Calculated properties

| Crystal | Case | Functional | Remark | Mean ΔE_rxn from zero up to this coverage [eV] | ΔE_r averaged over the coverage interval starting at 6.4 nm⁻² and ending at this coverage [eV] |
|---|---|---|---|---|---|
| Ge(111) with a full top-site Cl termination (one Cl per top Ge atom) after adsorbing 9.6 Cl per nm² | reaction 1/2 Cl2(g) → Cl(surface), surface area of 1.25 nm² per cell | r2SCAN+rVV10 | this method missed its lab check on metals; a rebuilt layer, which a real surface needn't reach | -1.19 | -1.40 |